Calculated properties

formula & system & functional & remark & binding energy (positive if bound) relative to 2 separate atoms of interstitial H 4.6 Å into the amorphous HfO2 (Fermi level at the VBM of GaN) [eV] \\
\hline
complex of one oxygen vacancy and 2 hydrogen atoms near the interface of HfO$_{2}$ on GaN(0001) & 0.8 Å deep in a-HfO$_{2}$ on Ga-face GaN (0001), interface 1 & hybrid DFT (HSE06) & one site in one model; includes a wider rearrangement of the stack; a lower structure may be missing; the passivant doesn't stay bonded at the defect; not checked against measurements & -1.66 \\